According to PBEsol, MgScGaS4 (space group Imma) (remark: without LO-TO splitting) has an ω_max(Γ) of 387 cm^-1.
At the GW (G0W0@r2SCAN) level, NaMoTl2F6 (space group Fm-3m) (+1% biaxial strain in the (111) plane) shows a computed electronic band gap of 3.48 eV.
At the SevenNet-0+D3(BJ) (machine-learned potential) level, cubic zinc hexafluorotitanate (space group Fm-3m, #225) shows a B_0 of 84 GPa.
According to PBEsol, HfFeIrTl (space group F-43m) has an average volume per atom of 16.1 Å3/atom.
According to rMGGAC, KLiSO4 (space group F-43m) has a computed min. direct gap of 6.016 eV.
At the r²SCAN level, cubic Ba3AlO (space group Pm-3m, #221) (in the Ca3AlO lattice) shows an electronic density of states near the Fermi level (within about 0.2 eV) of 0.699 states/eV per atom, a free-carrier plasma energy averaged over all directions of 4.793 eV and a bulk resistivity × MFP, directional mean of 12.16 10⁻¹⁶ Ω m².
According to PBEsol, HfAgPtZn (space group I-4m2) has an average volume per atom of 16.4 Å3/atom.
At the r²SCAN level, cubic barium aluminum tantalate (space group Fm-3m, #225) shows a static dielectric constant κ of 24.3.
At the r²SCAN level, tetragonal BaAg2Si2 (space group I4/mmm, #139) (+2% isotropic strain within the (110) plane) (remark: without LO-TO splitting) shows an ω_max(Γ) of 334 cm^-1.
At the PBEsol+SOC level, cubic TiCu3 (space group Pm-3m, #221) (in the TiPd3 lattice) shows a computed electronic band gap of 0.00 eV.
At the r2SCAN+SOC level, tetragonal Zr2Ti3VC6 (space group P4/mmm, #123) shows an average volume per atom of 11.0 Å3/atom.
According to optB88-vdW, tetragonal MgZrZn (space group P4/nmm, #129) (+3.6% biaxial strain in (001), no Poisson relaxation) has a computed electronic band gap of 0.00 eV.
At the evGW0@r2SCAN level, cubic IrSbTe (space group P2_13, #198) shows a computed electronic band gap of 0.85 eV.
At the HSE06 level, rhombohedral Pb4HgS5 (space group R-3m, #166) shows a formation energy from the elements of -0.45 eV/atom.
At the r²SCAN level, trigonal H2AsPZrO6 (space group P3, #143) (remark: doubtful: it includes the strain energy of another functional's geometry) shows a H2P2ZrO6–H2As2ZrO6 mixing energy (P-3 endmembers as reference) of 3.305 meV/atom.
At the PBEsol level, monoclinic Sc2In3AlN6 (space group C2/m, #12) shows a lowest zone-center optical phonon frequency (negative if imaginary) of 114.3 cm^-1, an average high-frequency dielectric constant of 8.724, a lattice thermal conductivity at 300 K, averaged over x, y and z of 6.751 W/mK, a directionally averaged lattice thermal conductivity at 300 K without isotope scattering of 6.754 W/mK and a polarization-averaged long-wavelength refractive index of 2.954.
According to LDA, rhombohedral ScSiSe3 (space group R-3, #148) has an average volume per atom of 23.0 Å3/atom.
According to MACE-MPA-0 (machine-learned potential), hexagonal RbNaS (space group P-6m2, #187) has a lowest zone-center optical phonon frequency (negative if imaginary) of 36.06 cm^-1.
At the r²SCAN level, tetragonal NbZn2Ga (space group P4/mmm, #123) (-0.75% uniaxial strain parallel to [100]) shows an electronic density of states near the Fermi level (within about 0.2 eV) of 0.196 states/eV per atom, a mean Fermi speed of 8.025 10⁵ m/s, a strain energy per atom of 0.598 meV/atom and a σ_uniaxial (tensile > 0) of -1.584 GPa.
According to AM05, tetragonal BaNi2P2 (space group I4/mmm, #139) (external pressure of 4.5 GPa) has an average volume per atom of 16.8 Å3/atom.
At the r²SCAN level, cubic Sc2AlIn (space group Fm-3m, #225) shows a computed electronic band gap of 0.00 eV.
At the HSE06 level, monoclinic Mg2PbSeS2 (space group C2/m, #12) shows an average volume per atom of 21.4 Å3/atom.
According to PBEsol, hexagonal MgGa2 (space group P6/mmm, #191) has a B_0 of 55 GPa.
According to PET-OMAD-S (machine-learned potential), trigonal Hg4Zn2S3Se3 (space group P3m1, #156) (-2.25% isotropic strain within the (0001) plane) has a strain energy per atom of 7.147 meV/atom and an average in-plane stress (tensile positive) of -2.075 GPa.